{"formula": "Cs2S2O6", "sg": "#186", "xc": "r2SCAN", "elastic modulus c11 [GPa]": 33.0, "elastic modulus c12 [GPa]": 16.6, "elastic modulus c13 [GPa]": 8.1, "elastic modulus c33 [GPa]": 15.4, "elastic modulus c44 [GPa]": 9.0}
{"formula": "ordered GeSe0.5S0.5", "sg": "#11", "xc": "r2SCAN+rVV10", "elastic modulus c44 [GPa]": 19.8, "elastic modulus c55 [GPa]": 17.5, "elastic modulus c66 [GPa]": 41.0, "elastic modulus c15 [GPa]": 0.2, "elastic modulus c25 [GPa]": 0.3, "elastic modulus c35 [GPa]": 0.3}
{"formula": "vanadium silicide V2Si", "sg": "#62", "xc": "r2SCAN", "elastic modulus c11 [GPa]": 291, "elastic modulus c12 [GPa]": 112, "elastic modulus c13 [GPa]": 45.7, "elastic modulus c22 [GPa]": 239, "elastic modulus c23 [GPa]": 61.1, "elastic modulus c33 [GPa]": 317}
{"formula": "intermetallic V3Mo6Cr2", "sg": "#12", "xc": "r2SCAN", "elastic modulus c44 [GPa]": 120, "elastic modulus c55 [GPa]": 123, "elastic modulus c66 [GPa]": 107, "elastic modulus c15 [GPa]": 25.5, "elastic modulus c25 [GPa]": -27.9, "elastic modulus c35 [GPa]": 6.2}
{"formula": "C12H10Dy2O16", "sg": "#2", "xc": "r2SCAN+rVV10", "elastic modulus c11 [GPa]": 57.7, "elastic modulus c12 [GPa]": 45.3, "elastic modulus c13 [GPa]": 34.0, "elastic modulus c22 [GPa]": 101, "elastic modulus c23 [GPa]": 59.3, "elastic modulus c33 [GPa]": 121}
{"formula": "intermetallic Mg3CuAu2", "sg": "#65", "xc": "r2SCAN", "elastic modulus c11 [GPa]": 151, "elastic modulus c12 [GPa]": 31.9, "elastic modulus c13 [GPa]": 80.9, "elastic modulus c22 [GPa]": 148, "elastic modulus c23 [GPa]": 74.2, "elastic modulus c33 [GPa]": 106}
{"formula": "rhodium iridium zinc boride RhIr3ZnB3", "sg": "#47", "xc": "r2SCAN", "elastic modulus c11 [GPa]": 548, "elastic modulus c12 [GPa]": 143, "elastic modulus c13 [GPa]": 168, "elastic modulus c22 [GPa]": 485, "elastic modulus c23 [GPa]": 187, "elastic modulus c33 [GPa]": 360}
{"formula": "Cs3B6H12S4Br", "sg": "#186", "xc": "r2SCAN", "elastic modulus c11 [GPa]": 22.9, "elastic modulus c12 [GPa]": 6.5, "elastic modulus c13 [GPa]": 8.6, "elastic modulus c33 [GPa]": 26.2, "elastic modulus c44 [GPa]": 8.9}
{"formula": "TiLiSi2O6", "sg": "#15", "xc": "r2SCAN+U", "elastic modulus c44 [GPa]": 72.2, "elastic modulus c55 [GPa]": 61.8, "elastic modulus c66 [GPa]": 63.0, "elastic modulus c15 [GPa]": 16.5, "elastic modulus c25 [GPa]": 10.2, "elastic modulus c35 [GPa]": 1.3}
{"formula": "intermetallic ScHf2Co2", "sg": "#127", "xc": "r2SCAN", "elastic modulus c11 [GPa]": 144, "elastic modulus c12 [GPa]": 132, "elastic modulus c13 [GPa]": 88.3, "elastic modulus c33 [GPa]": 171, "elastic modulus c44 [GPa]": 37.8, "elastic modulus c66 [GPa]": 36.0}
{"formula": "calcium manganese nitride Ca4MnN4", "sg": "#2", "xc": "r2SCAN", "elastic modulus c45 [GPa]": -13.8, "elastic modulus c46 [GPa]": 1.5, "elastic modulus c56 [GPa]": -2.3}
{"formula": "YIr2Al10", "sg": "Cmcm", "xc": "r2SCAN", "elastic modulus c44 [GPa]": 76.1, "elastic modulus c55 [GPa]": 84.1, "elastic modulus c66 [GPa]": 78.9}
{"formula": "Pd6Ba2GeAs", "sg": "#166", "xc": "r2SCAN", "elastic modulus c11 [GPa]": 136, "elastic modulus c12 [GPa]": 71.2, "elastic modulus c13 [GPa]": 72.2, "elastic modulus c33 [GPa]": 122, "elastic modulus c44 [GPa]": 20.5, "elastic modulus c14 [GPa]": -11.2}
{"formula": "Gd4Ni13C4", "sg": "Cmmm", "xc": "r2SCAN", "elastic modulus c11 [GPa]": 274, "elastic modulus c12 [GPa]": 141, "elastic modulus c13 [GPa]": 101, "elastic modulus c22 [GPa]": 258, "elastic modulus c23 [GPa]": 110, "elastic modulus c33 [GPa]": 271}
{"formula": "intermetallic Y6Ru5Ag", "sg": "#71", "xc": "r2SCAN", "elastic modulus c44 [GPa]": 38.5, "elastic modulus c55 [GPa]": 60.5, "elastic modulus c66 [GPa]": 37.0}
{"formula": "Sr2Ag4Zn3Al", "sg": "P-4m2", "xc": "r2SCAN", "elastic modulus c11 [GPa]": 80.7, "elastic modulus c12 [GPa]": 38.2, "elastic modulus c13 [GPa]": 59.6, "elastic modulus c33 [GPa]": 66.6, "elastic modulus c44 [GPa]": 22.1, "elastic modulus c66 [GPa]": 11.6}